First-principles data

Crystal; Symmetry; Case; Theory; Remark; Result
clean m-ZrO2(-111); -; "Cl atom (in C2H6ClSi; bonded to Si, and to Zr of the surface) of reacted SiMe2Cl2 (split into C2H6ClSi (on O and Zr) and Cl (on Zr)), at a coverage of 0.75/nm²"; HSE06 ΔSCF on r2SCAN+rVV10 geometries; "its lab check passed, but had no case like this; other products may be lower"; core-level Cl 2p3/2 binding energy (from the vacuum level of the adsorbate-free surface, calibrated to one measured line) 205.06 eV
Mg interstitial in a-SrTiO3; -; in charge state +2, mean value across supercells; r2SCAN; a learned potential made the glass; "Bader charge of Mg (at the start of migration) 1.73 e; net spin moment (at the start of migration) 0.0 μB; distance from Mg to its nearest atom (at the start of migration) 1.93 Å; strain energy of the glass (at the start of migration) 2.74 eV"
amorphous indium gallium oxide with an atomic In:Ga ratio of 1:5; -; "Ga atom (bonded to 4 O; 3.69 Å from the defect) at an O vacancy with two H 3.9 and 4.1 Å away (charge 0; as two H on metals; the missing O was bonded to 3 Ga; the metals nearest to the vacant site are Ga at 2.1 Å, Ga at 2.1 Å, Ga at 2.8 Å, Ga at 2.9 Å and Ga at 2.9 Å)"; LAK on r2SCAN geometries; "such values missed their lab check; a learned potential made the glass; includes a lasting rearrangement of the glass"; quadrupole coupling C_Q of ⁷¹Ga 11.5 MHz
orthorhombic Si2CN4; #41; Mo at an interstitial site (Mo_{i}); r2SCAN with HSE06 band edges; "a lower state may be missing; a charge may not be stable; the carriers may be the host's own"; lowest stable charge -4 e
Si-terminated (021) surface of C49-TiSi2 containing one W-on-Ti point defect at a depth of 4.2 Å; -; axes labelled so that a < c < b; r2SCAN+rVV10 on rescaled rev-vdW-DF2 geometries; "the same calculation in rev-vdW-DF2 missed its lab check on pure metals; the real surface would probably be partly covered by its own adatoms"; "substitution energy (W taken from solid W, Ti returned to solid Ti) 1.50 eV; segregation energy (from the like site 4.5 Å deep, negative if this site is favored) -0.11 eV"
an As vacancy near the interface of Al2O3 on In-terminated InAs(001); -; 5.1 Å into the InAs from interface 1, the upper cation-terminated (001) face of InAs against Al2O3, at a site bonded to 4 In; HSE06; "one site in one model; shallow levels aren't counted"; stable charge across the gap of InAs 1 e
ordered Hf0.5Zr0.5O2; #7; Ta atom occupying a Hf lattice site (Ta_{Hf}), polar orthorhombic phase, Hf and Zr in alternate (001) planes, charge -1, spin 1, about C1 symmetry, nucleus: O with 2 Zr at 2.03 to 2.17 Å and 1 Hf at 2.10 Å, 3.57 Å from the atom with the most spin; HSE06; -; "principal ¹⁷O hyperfine value (smallest in size) -4.28 MHz; principal ¹⁷O hyperfine value (middle in size) -4.42 MHz; principal ¹⁷O hyperfine value (largest in size) -7.54 MHz; core-polarization part of the isotropic ¹⁷O hyperfine coupling 0.65 MHz"
interstitial H in amorphous In-Ga oxide (In:Ga = 1:1); -; 180-atom sample no. 1, Fermi level at the conduction band minimum, against ½H2; r2SCAN; "a learned potential made the glass; the activation energy is too high, to judge by measurements"; lowest formation energy plus long-range migration barrier (charge +1) -0.04 eV
initially bare ZrN(100), after replacing 7.2 N per nm² by 3 F each; -; removal of one surface atom as NF3(g), 0.84 nm² cell; RPBE//r2SCAN+rVV10; "not checked against measurements; a rebuilt layer, which a real surface needn't reach; an upper bound; its electronic state is in doubt"; removal energy (at the easiest site found, with any ligands taken from the surface) 16.02 eV
Cu atom at an interstitial site inside a suspended 1T-PtSe2 monolayer; -; -; HSE06; a charge is only barely stable; "highest stable charge 1 e; lowest stable charge -1 e"
(111)-oriented germanium in which every top surface atom carries one H atom; -; "etch step (*Ge)GeF3 + H2O(g) → *GeH + GeF3(OH)(g) (H2O breaking the last Ge-Ge back bond; once the site has reacted with 2 HF), 1.25 nm² supercell"; RPBE//r2SCAN+rVV10; not checked against measurements; adsorption energy before reaction (negative if bound) -0.02 eV
TeO2 in the amorphous state; -; reaction Te-O + H2O → Te-OH + H-O of one molecule with one Te-O bond, attack on the Te of an TeO4 unit at one 2.13 Å bond chosen for a low saddle point, leaving O shared by 2 Te with a bridging angle of 112°; transition-state theory on r2SCAN+rVV10; "not checked against measurements; a learned potential made the glass; other bonds change too; includes the molecule's move from another atom, where it may react more easily; a higher saddle may lie on the way; no tunnelling or back reaction"; "log10 of the prefactor in s⁻¹ (including the zero-point term, 25 °C) 14.1; log10 of the rate constant in s⁻¹ (once the molecule is beside the bond, 400 °C) 8.6; log10 of the prefactor in s⁻¹ (including the zero-point term, 400 °C) 13.5; log10 of the rate constant in s⁻¹ (once the molecule is beside the bond, 900 °C) 10.6; log10 of the prefactor in s⁻¹ (including the zero-point term, 900 °C) 13.4"
B1 MgO; -; Ti–Li defect pair (Ti_{Mg}–Li_{Mg}), charge +1, atom: O with 1 Ti at 1.93 Å, 4 Mg at 2.10 to 2.26 Å and 1 Li at 2.25 Å, 1.9 Å from the defect; HSE06 ΔSCF on r2SCAN geometries; such values missed their lab check; core-level O 1s binding-energy shift (relative to the perfect crystal) 0.89 eV
aqueous reaction between the HF2⁻ anion and SiH(OH)2-H that breaks the Si–H bond; -; 3 additional explicit water molecules, 1 M etchant, associative mechanism; ωB97M-V/C-PCM//B3LYP-D4; this method missed its lab check; "Gibbs energy of the reactant complex relative to the separated reactants (25 °C) 7.1 kJ/mol; Gibbs energy of the first transition state relative to the separated reactants (Si-F forms, 25 °C) 38.5 kJ/mol; Gibbs energy of the intermediate relative to the separated reactants (adduct, 25 °C) 21.6 kJ/mol; Gibbs energy of the second transition state relative to the separated reactants (Si-H breaks and H transfer, 25 °C) 52.5 kJ/mol; Gibbs energy of the product complex relative to the separated reactants (25 °C) -94.1 kJ/mol"
diffusion of aluminum along a Σ7 (321)[-111] symmetrical tilt grain boundary in face-centered cubic rhodium; -; -; RPBE; the same calculation in r2SCAN missed its lab check; "migration barrier of the pair of substitutional Al and a vacancy on Rh sites (along [-111]) 0.90 eV; migration barrier of the pair of substitutional Al and a vacancy on Rh sites (along [1-45]) 0.90 eV; migration barrier of the Al interstitial or interstitialcy (along [-111]) 1.55 eV; migration barrier of the Al interstitial or interstitialcy (along [1-45]) 1.88 eV"
uncovered (111) face of In2O3 in its bixbyite form; -; "Cl atom (in Cl4Ta; bonded to Ta; one of 2 alike) of reacted TaCl5 (split into Cl4Ta (on In and O) and Cl (on In)), at a coverage of 0.56/nm²"; r2SCAN ΔSCF on r2SCAN+rVV10 geometries; "not checked against measurements; other products may be lower"; "core-level Cl 2p3/2 binding-energy shift (relative to Cl bonded to Ta in gaseous TaCl5, a mean over 5 such atoms) -2.14 eV; initial-state part of the Cl 2p3/2 shift (relative to Cl bonded to Ta in gaseous TaCl5, a mean over 5 such atoms) -1.23 eV; final-state (screening) part of the Cl 2p3/2 shift (relative to Cl bonded to Ta in gaseous TaCl5, a mean over 5 such atoms) -0.91 eV"
Pb-doped Si3Ge (P-4m2, 2.08% of Si sites substituted, 7.5×10²⁰ cm⁻³); -; ordered alloy, charge-neutral dopants repeated periodically, Si_2Ge_2-coordinated site, cell at the pristine-host r2SCAN lattice, site symmetry mm2 (C2v), spin-orbit omitted; HSE06 on r2SCAN geometries; "not checked against measurements; another form is close in energy, and other methods may prefer it"; "energy of the conduction valley at 0.33 of the way from Γ to Z relative to the band edge (undoped host) 0.179 eV; change on doping in the energy of the conduction valley at 0.33 of the way from Γ to Z relative to the band edge -0.011 eV"
cubic Al2Pt; #225; Os atom occupying a Pt lattice site (Os_{Pt}); optB86b-vdW on r2SCAN geometries; not checked against measurements; solution energy (against bulk Os and bulk Pt) 2.11 eV
zinc blende ZnS with Ca on 16.7% of the cation sites; -; stress-free, one quasi-random Zn40Ca8S48 cell; r2SCAN; not checked against measurements; lattice constant a 5.529 Å
InAl3P4; P-43m; Co on In's site, an ordered alloy; HSE06; "less sure for a partly filled d or f shell; the host's gap may be too narrow; this method missed its lab check"; "transition level above valence band (0/-1) 0.30 eV; transition level below conduction band (0/-1) 2.10 eV"
metathesis reaction W(CH3)3Cl3 + Al(CH3)3 → W(CH3)4Cl2 + Al(CH3)2Cl in the gas phase; -; -; PW6B95-D3(BJ)//ωB97X-D3(BJ); not checked against measurements; activation enthalpy at 298 K (from separated reactants, singlet path) -43.2 kJ/mol
titanium-containing Σ = 5 (001) twist boundary in face-centred cubic Cu; -; occupying Cu lattice sites, 3.13 solutes per nm²; PBEsol + Landauer transport; "the same calculation in r2SCAN missed its lab check on pure metals' clean boundaries; what a magnetic solute adds depends strongly on the functional; the functionals differ on the solute's moment; may not be converged; its magnetic state is unsure"; "specific resistance added to the clean boundary's 0.552 fΩ m²; specific resistance 0.712 fΩ m²; mean electron reflection probability 44.1 %; Landauer conductance per area 0.6198 ×10¹⁵ S/m²"
cubic SiC; #216; Nb_Si substitutional defect at a 90° Shockley partial with C core, Burgers vector 1/6⟨112⟩, line along ⟨110⟩, glide plane (111), core structure: glide set, with the double-period reconstruction, one defect per 12.3 Å of line; r2SCAN; this method missed its lab check in Si; "binding energy to the dislocation (positive if they attract, Fermi level 0.52 eV above the valence band) 0.98 eV; binding energy to the dislocation (positive if they attract, Fermi level 1.72 eV above the valence band) 2.41 eV"
gas-phase addition of CH3OH to W((CH3)3CN)2(N(CH3)2)2 giving W((CH3)3CNH)((CH3)3CN)(N(CH3)2)2(CH3O); -; -; ωB97X-D3(BJ); -; Hirshfeld charge on the W in the product 0.69 e